We ran PBEsol on an In<sub>4</sub>AuNi<sub>2</sub>(10-11) slab in R-3m (10.7 Å thin film) and found that its work function is 4.0 eV.
We ran PBEsol on the (101) surface of NiSi in P4/mmm (10.1 Å film) and found that its work function is 4.8 eV. In experiments on NiSi (Pnma), the work function is 4.82 eV.
When an InPd<sub>2</sub>Np<sub>2</sub>(100) slab in P4/mbm (3.8 Å thin film) is calculated with PBEsol (remark: not the ground state), the work function is 3.3 eV.
We ran r2SCAN on a Ni<sub>2</sub>HfCa(110) slab in P4/mmm (6.8 Å thin film) and found that its work function is 3.3 eV.
When a TaHf<sub>2</sub>VC<sub>4</sub>(11-20) slab in R-3m (7.9 Å thin film) is calculated with HSE06, the work function is 3.7 eV.
We ran r2SCAN on an AlGa<sub>2</sub>Ni<sub>4</sub>Y(11-20) slab in R-3m (10.0 Å thin film) and found that its work function is 4.4 eV.
We ran r2SCAN on a PtFeHf<sub>4</sub>(101) slab in P4/mcc (8.3 Å thin film) and found that its work function is 3.9 eV.
We ran PBEsol on a WTi<sub>4</sub>(001) slab in P2<sub>1</sub>/m (20.7 Å thin film) and found that its work function is 3.5 eV.
We ran HSE06 on an AuNiPdTi(100) slab in I-4m2 (9.6 Å thin film) and found that its work function is 4.4 eV.
When a SnTi<sub>2</sub>N(11-20) slab in P6<sub>3</sub>/mmc (6.3 Å thin film) is calculated with LDA, the work function is 3.9 eV.
When an Al<sub>3</sub>PdCa<sub>2</sub>(10-10) slab in P6<sub>3</sub>/mmc (14.5 Å thin film) is calculated with HSE03, the work function is 2.9 eV.
When a (010) film of NbZr<sub>3</sub>Hf (thickness: approx. 14 Å, indexing: ordered cell) is calculated with MS-B86bl, the work function is 3.6 eV.
When Te-site Se (6-fold site) in a sheet of GdTe<sub>3</sub> (substituted fraction x = 1/24) is calculated with HSE06 (remark: doubtful), the work function is 4.9 eV.
We ran PBEsol on an AuV<sub>8</sub>(100) slab in I4/mmm (13.3 Å thin film) (remark: doubtful: a missing or small moment may come from starting with too little spin, or none) and found that its work function is 4.1 eV.
We ran HSEsol on a (001) film of PtCu2 (about 11 Å thick, with Fe for the outermost Cu) and found that its work function is 4.9 eV.
When a nanosheet of HfNb<sub>2</sub>S<sub>8</sub>Ta is calculated with rMS-RPBEl, the work function is 5.4 eV.
We ran PBEsol on a WHfO<sub>4</sub>(100) slab in P4/nmm (7.1 Å thin film) (remark: doubtful: the cells may differ in a second way, such as a distortion that only some of them made, so their differences needn't come from the stated change) and found that its work function is 3.6 eV.
We ran HSE06 on Se-site I in a sheet of ZrSeTe (substituted fraction x = 1/12) (remark: doubtful: the k-mesh, or the interpolation on it, may be too coarse) and found that its work function is 4.9 eV.
We ran r2SCAN on a (101) film of Cu<sub>8</sub>Au (~10 Å slab cut parallel to {311} of the cubic parent structure, with Pd occupying the outermost Cu sites) and found that its work function is 4.6 eV.
When the (101) surface of MoCr4 in I4/m (10.6 Å film) is calculated with BEEF-vdW, the work function is 4.3 eV.
When an AuTa(101) slab in P4/mmm (11.8 Å thin film) is calculated with rMS-RPBEl, the work function is 4.5 eV.
We ran LDA on a (001) film of Ga<sub>2</sub>V<sub>2</sub>Nb (film thickness ca. 10 Å, Miller indices {110} referred to the underlying tetragonal lattice) and found that its work function is 3.4 eV.
When a Ti<sub>4</sub>MgN<sub>5</sub>(001) slab in Immm (14.9 Å thin film) is calculated with HISS, the work function is 3.2 eV.
When a PdSr<sub>3</sub>Ba(110) slab in Cmc2<sub>1</sub> (14.8 Å thin film) is calculated with r2SCAN (remark: doubtful: the cells may differ in a second way, such as a distortion that only some of them made, so their differences needn't come from the stated change), the work function is 2.3 eV.
We ran PBEsol on a (100) film of FePt2Ni (about 9 Å thick) and found that its work function is 5.1 eV.
When a Cu<sub>4</sub>Ru<sub>2</sub>La<sub>3</sub>(010) slab in C2/m (6.3 Å thin film) is calculated with vdW-DF3-opt2, the work function is 3.7 eV.
We ran r2SCAN on a Ru<sub>2</sub>LaSiAs(100) slab in I4mm (12.6 Å thin film) and found that its work function is 4.0 eV.
We ran GAM on a (110) film of Ti2TaIr (about 9 Å thick, with Ni for the outermost Ir) and found that its work function is 4.1 eV.
We ran vdW-DF3-opt2 on a Pt<sub>2</sub>Ru<sub>5</sub>(010) slab in Immm (9.5 Å thin film) and found that its work function is 5.3 eV.
We ran SCAN+rVV10 on a NbRuO<sub>4</sub>(001) slab in P-42<sub>1</sub>m (11.5 Å thin film) and found that its work function is 4.8 eV.
When an In<sub>3</sub>Ni(100) slab in P4<sub>2</sub>/mnm (13.5 Å thin film) is calculated with GAM, the work function is 4.0 eV.
We ran HSE06 on the (010) surface of Au3In5Sb in Imm2 (13.9 Å film) and found that its work function is 4.2 eV.